Ag2 Mg1 Pt5 (P2/m, No. 10), (001) facet, slab: large
functional: BEEF-vdW, on RPBE's structures
H2O adsorption energy (BEEF-vdW): -0.15 eV
NH3 adsorption energy (BEEF-vdW): -0.63 eV
E_ads(H2O) − E_ads(NH3) (BEEF-vdW): 0.48 eV

Mo1 O8 Rb1 V1 Zn2 (P2_1/c, No. 14), (20-1) facet
functional: BEEF-vdW, on RPBE's structures
remark: relaxed again to a volume 14% larger than its try's
H2O adsorption energy (BEEF-vdW): -0.55 eV
NH3 adsorption energy (BEEF-vdW): -0.84 eV
E_ads(H2O) − E_ads(NH3) (BEEF-vdW): 0.29 eV